DFT results

Task: estimate the r2SCAN meta-GGA result for Y3Lu3WO12 (R3) (remark: doubtful).
Answer: CBM effective mass 5.20 m_0

Q: What does r2SCAN meta-GGA give for ScBr2Cl (P1) (remark: doubtful)?
A: The CBM effective mass is 2.70 m_0.